| formula | case | functional | d(B–Ge) at the TS (bond formed) [Å] | d(H–Ge) at the TS (bond formed) [Å] | d(B–H) at the TS (bond cleaved) [Å] | lower bound on ν_imag at the transition state [cm^-1] |
|---|---|---|---|---|---|---|
| clean Ge(001)-(2×1) under +1.5% biaxial strain | reaction BH3(g) → BH2* + H* (dissociative adsorption) at the two atoms of one dimer (bare Ge and bare Ge), 2.64 nm² cell | r2SCAN+rVV10 | 2.02 | 1.58 | 1.96 | 334 |